{"compound": "sodium nickel fluoride (NaNiF3)", "space_group": "R3c", "method": "r2SCAN+U", "ρ_calc [g cm⁻³]": 3.97, "energy relative to competing phases [meV per atom]": 14}
{"compound": "YFe4Ge2", "space_group": "P42/mnm", "method": "DFT-r2SCAN", "ρ_calc [g cm⁻³]": 7.14, "energy relative to competing phases [meV per atom]": 65, "cohesive energy (E_coh) [eV per atom]": 4.64, "DOS at the Fermi level [per eV per atom]": 0.51}
{"compound": "MgCuAs", "space_group": "P6_3mc", "method": "DFT-r2SCAN", "ρ_calc [g cm⁻³]": 5.52, "cohesive energy (E_coh) [eV per atom]": 3.23}
{"compound": "lanthana (La2O3)", "space_group": "R-3m", "method": "DFT-r2SCAN", "ρ_calc [g cm⁻³]": 5.56, "cohesive energy (E_coh) [eV per atom]": 6.73, "lab value": "La2O3 (P-3m1): density = 6.51 g/cm³ (approximate), cohesive energy = 7.052 eV per atom (heats of formation)"}
{"compound": "Na3Mn4Te6", "space_group": "C2/m", "method": "DFT-r2SCAN", "ρ_calc [g cm⁻³]": 4.44, "energy relative to competing phases [meV per atom]": 33, "cohesive energy (E_coh) [eV per atom]": 3.04, "DOS at the Fermi level [per eV per atom]": 0.30, "lab value": "density = 3.952 g/cm³ (single crystal, X-ray density, single-crystal X-ray diffraction)"}
{"compound": "LiGd2MgAl2", "space_group": "C2/m", "method": "DFT-r2SCAN", "ρ_calc [g cm⁻³]": 4.96, "energy relative to competing phases [meV per atom]": 36, "cohesive energy (E_coh) [eV per atom]": 3.38, "DOS at the Fermi level [per eV per atom]": 0.41}
{"compound": "ZrPdSi", "space_group": "Pnma", "method": "DFT-r2SCAN", "ρ_calc [g cm⁻³]": 7.61, "cohesive energy (E_coh) [eV per atom]": 5.86, "DOS at the Fermi level [per eV per atom]": 0.07}
{"compound": "Zn3FeTe4", "space_group": "P-4m2", "method": "DFT-r2SCAN", "ρ_calc [g cm⁻³]": 5.56, "energy relative to competing phases [meV per atom]": 45, "cohesive energy (E_coh) [eV per atom]": 2.68}